DFT results

formula  space group  case  theory  remark  result
monoclinic LuLaF6  P2/m  -  DFT-PBEsol  doubtful  directionally averaged hole effective mass (harmonic mean) 1.995 m₀
orthorhombic PbSi5C4Ge2  Pmm2  -  GFN1-xTB (tight binding)  -  average volume per atom 15 Å³ per atom
orthorhombic GaScO3  Pnma  -1.5% uniaxial strain along [001]  PET-MAD-S 1.6 (machine-learned potential)  -  E_strain 1.787 meV/atom; uniaxial tensile stress (negative in compression) -3.725 GPa
rhombohedral CuLi2  R3m  -  rev-vdW-DF2  -  average band velocity magnitude at E_F 8.335 10⁵ m/s